DFT results

## gas-phase reaction Al(OiPr)3 + H2S → Al(OiPr)2(SH) + iPrOH
ωB97M-V//PBE0-D3(BJ) results
remark: not checked against measurements; the saddle lies below the separated products; the reactants first form a complex; the barrier from the reactants' complex may be much higher
activation enthalpy at 298 K (one step, from separated reactants): -21.3 kJ/mol
Gibbs energy of activation at 298 K and 1 bar (one step, from separated reactants): 25 kJ/mol
Gibbs energy of activation at 500 K and 1 bar (one step, from separated reactants): 56 kJ/mol
Gibbs energy of activation at 700 K and 1 bar (one step, from separated reactants): 87 kJ/mol

## the gas-phase abstraction GeCl4 + CH3 → GeCl3 + CH3Cl
r2SCAN-D4//ωB97X-D3(BJ) results
remark: the same calculation in ωB97M-V missed its lab check on activation energies
activation enthalpy at 298 K (from separated reactants, doublet path): 51.0 kJ/mol

## gas-phase reaction HfBr4 + H2O → HfBr3(OH) + HBr
CCSD(T)//PBE0-D3(BJ) results
remark: not checked against measurements; the barrier from the reactants' complex may be much higher
activation enthalpy at 298 K (one step, from separated reactants): 18.9 kJ/mol

## gas-phase reaction Al(C2H5)2(EtCp) → Al(cyclo[C(CH2CH2)CHCHCHCH])(C2H5) + C2H6
PBE0-D3(BJ) results
remark: the same calculation in ωB97M-V missed its lab check on main-group barriers
activation enthalpy at 298 K (one step): 188.7 kJ/mol
activation entropy at 298 K and 1 bar (one step): -14 J/(mol K)